| Crystal | Symmetry | System | Functional | Result |
|---|---|---|---|---|
| HfSTe | - | atomically thin sheet, 2L, parallel, top-layer Te over bottom-layer Hf | LDA | electronic density of states near the Fermi level (within about 0.2 eV) 0.234 states/eV per atom |
| ordered Hf0.5Ti0.5Si | P21/c | (2+2) SL | PBE | electronic density of states near the Fermi level (within about 0.4 eV) 0.359 states/eV per atom |